Compound & Symmetry & Case & Theory & Remark & ΔE$_f$ [eV] \\
\hline
uranium borocarbide & Cmcm, No. 63 & neutral interstitial hydrogen, 24-atom cell, from the pure elements & DFT-HSE06 & doubtful: it includes the strain energy of another functional's geometry & 0.3 \\